{"formula": "Au on Si's site near the interface of HfO2/SiO2 on Si0.75Ge0.25(001) strained to Si", "case": "3.0 Å into the Si0.75Ge0.25 from interface 1, the upper (001) face of Si0.75Ge0.25 against SiO2", "xc": "hybrid DFT (HSE06)", "remark": "one site in one model; shallow levels aren't counted", "q(EF = E_VBM), Si0.75Ge0.25 [e]": 0.00, "stable charge state at the CBM of Si0.75Ge0.25 [e]": -1}
{"formula": "a Si vacancy near the interface of SiO2 on Si0.75Ge0.25(001) strained to Si", "case": "0.9 Å into the Si0.75Ge0.25 from interface 1", "xc": "TASK", "remark": "one site in one model; shallow levels aren't counted; the defect moves or rebonds away from this site; includes a wider rearrangement of the stack", "q(EF = E_VBM), Si0.75Ge0.25 [e]": 0.00, "stable charge state at the CBM of Si0.75Ge0.25 [e]": -1}